According to r²SCAN molecular dynamics, one impact of a neutral 25 eV Ar atom on fluorinated monoclinic HfO2(-111), with 18.3 F per nm², after adding 3.1 HF per nm² (incident along the normal, aimed at a point 0.1 Å from the highest Hf atom, on a line that passes 0.82 Å from F 1.7 Å above the top and 0.10 Å from Hf at the top, slab at 0 K) (remark: not checked against measurements; one trajectory, not a mean) has an exit angle of the scattered Ar from the surface normal of 72 deg and a deflection angle of the reflected Ar from its incoming direction of 108 deg.
According to r²SCAN molecular dynamics, one impact of a neutral 50 eV Ar atom on GaN (0001) bearing three Cl atoms for each four Ga atoms of the top layer (incident along the normal, on a line that passes 1.65 Å from Cl 1.8 Å above the top and 1.91 Å from Cl 1.8 Å above the top, slab at 0 K) (remark: not checked against measurements; one trajectory, not a mean) has an exit angle of the scattered Ar from the surface normal of 20 deg, a deflection angle of the reflected Ar from its incoming direction of 160 deg and an exit angle of the Cl2 (stretched, or already in pieces) ejected from the front (from the normal) of 26 degrees.
According to r²SCAN molecular dynamics, one impact of a neutral 25 eV Ar atom on bare a-Al2O3 (incident along the normal, aimed at a point 0.1 Å from the highest atom, which is O, on a line that passes 0.10 Å from O at the top and 1.49 Å from Al 0.5 Å below the top, slab at 0 K) (remark: not checked against measurements; one trajectory, not a mean; a learned potential made the glass) has an exit angle of the scattered Ar from the surface normal of 39 deg and a deflection angle of the reflected Ar from its incoming direction of 141 deg.